[HSE06] Y3CBi (10-10) in P63/mmc, no. 194, 11.7 Å film: computed energy gap = 0.0 eV
[HSE06] TaHfVO6 in P42nm, no. 102: V/N = 12 Å³ per atom
[HSEsol] ZrRuPdGa in I-4m2, (100) surface, 8.4 Å film: computed energy gap = 0.0 eV
[r²SCAN] Ga3Pd2Gd in P6/mmm, no. 191: elastic stiffness constant C13 = 84.36 GPa, elastic stiffness constant C33 = 235.5 GPa, elastic stiffness constant C44 = 57.80 GPa, largest local magnetic moment (spin contribution) = 7.129 Bohr magnetons, Poisson's ratio (Hill) = 0.293, polycrystalline longitudinal sound velocity = 4.661 km/s
[MACE-MPA-0+D3(BJ) (machine-learned potential)] AlInPSb in Cm, no. 8, neutral P vacancy (site 1 of 4), 32-atom cell, from the pure elements: formation energy E_f = 1.6 eV
[r²SCAN] Ca2PdCuAl4 in Amm2, (010) surface, 10.4 Å film: average nearest-neighbor distance ⟨d_NN⟩ = 2.627 Å, film thickness (nucleus to nucleus) = 8.364 Å, shortest interatomic contact = 2.471 Å
[PBEsol] AlCa2Si in Amm2, no. 38: lowest zone-center optical phonon frequency (negative if imaginary) = 150.5 cm-1
[rev-vdW-DF2] Pt3YP in Pm, no. 6, neutral Pt vacancy (12-fold site), 30-atom cell: N(E) within ~0.4 eV of E_F = 0.503 states/eV per atom
[r²SCAN] NbTaScLuO8 in P2, no. 3 (remark: doubtful): conduction-band effective mass = 2.35 m_e
[r²SCAN] HfH2Se2 (110) in C2/m, no. 12, 13.2 Å film: ionization potential (IP) = 6.6 eV
[N12] L21 AlRu2Nb, Cd incorporated on the Ru sublattice, 1 in 16: ΔE_sub = 2.9 eV
[mBEEF] TaYN2O in Pmc21, no. 26 (remark: doubtful: it includes the strain energy of another functional's geometry): formation energy from the elements = -2.1 eV atom⁻¹
[PET-MAD-S 1.6 (machine-learned potential)] Zn3Ag9La in P-1, no. 2, Pb incorporated on the Ag sublattice (10-fold site), 1 in 18: ΔE_sub = 0.4 eV
[HSE06] CaBaSi in Pnma, no. 62: computed minimum vertical band gap = 0.703 eV
[PBEsol] Pd3Pt5 in P4/mmm, no. 123, neutral Pt vacancy (site 2 of 3), 32-atom cell, Pt-rich: formation energy E_f = 1.0 eV
[SCAN+rVV10] Al3GaInP5 (100) in Imm2, no. 44, 7.8 Å film: ionization potential (IP) = 5.7 eV
[MS0] Th3P4-type U3Sb4, Ge incorporated on the Sb sublattice, 12.5% Ge (remark: doubtful: the moment doesn't fit the electron count, so bands are partly filled on this k-mesh): net spin magnetization integrated over the cell = 13.28 Bohr magnetons, largest local magnetic moment (spin contribution) = 2.227 Bohr magnetons
[HSE06] Mo5Ti2 (0001) in R-3m, no. 166, 6.4 Å film: N(E) within ~0.2 eV of E_F = 1.277 states/eV per atom
[r²SCAN] Sn2Ca4N (001) in I41/amd, no. 141, 21.5 Å film: surface energy per unit area = 0.5 J m-2
[HSE06] NdTeCl, film, in (001) orientation,, about 8 Å thick, with Se for the outermost Te: magnetic moment = 1.0 Bohr magnetons per atom
[PBEsol] V3Mn2O8 in C2/m, no. 12: spin polarisation near the Fermi level = 39.92 %, largest local magnetic moment (spin contribution) = 3.853 Bohr magnetons
[HSE06] WYN3 (010) in C2/m, no. 12, 3.6 Å film: computed minimum vertical band gap = 1.970 eV
[r2SCAN+SOC] Sn4CuPd in Fmmm, no. 69, neutral Pd on the Cu site, 24-atom cell: N(E) within ~0.4 eV of E_F = 0.395 states/eV per atom
[r²SCAN] MoW2Ge3Si3 in Cm, no. 8, neutral Ge vacancy (next to 2 Ge, 2 Mo, 3 Si and 3 W), 27-atom cell: mean radial shift ⟨Δr⟩ of the defect's first neighbours (negative if inward) = -0.045 Å, maximum displacement of a host atom from its unrelaxed position = 0.214 Å
[HISS] Al2Ir2La, film, in (100) orientation,, about 8 Å thick (on the ordered crystal's own axes), with Ga for the outermost Al: N(E) within ~0.2 eV of E_F = 0.437 states/eV per atom
[r²SCAN] CrMoBa2O6 in Fm-3m, no. 225 (remark: doubtful): lattice constant a = 7.991 Å
[HSE12s] BaCrP2O7 in P-1: computed widest DOS gap near the Fermi level E_F = 5.411 eV, computed E_gap (HOMO-LUMO) = 5.411 eV, largest local magnetic moment (spin contribution) = 3.373 Bohr magnetons
[LDA] YSr4Se5 in I4/m, no. 87, Te incorporated on the Se sublattice (next to 4 Sr and 2 Y), 1 in 15: N(E) within ~0.4 eV of E_F = 0.276 states/eV per atom
[HSE06] D024 Pd3Ti, As incorporated on the Pd sublattice (site 2 of 2), 1 in 36: N(E) within ~0.4 eV of E_F = 0.444 states/eV per atom
[r²SCAN] FeCo4Al3 in P4/mmm, (110) surface, 4.0 Å film (remark: doubtful): workfunction = 4.5 eV
[r²SCAN] AuO in P21/c, N substituting for O, 1 in 16: net spin magnetization integrated over the cell = 1 Bohr magnetons, largest local magnetic moment (spin contribution) = 0.619 Bohr magnetons
[HSE06] Pd4AuAl in C2/m, neutral H interstitial, 36-atom cell: N(E) within ~0.4 eV of E_F = 0.301 states/eV per atom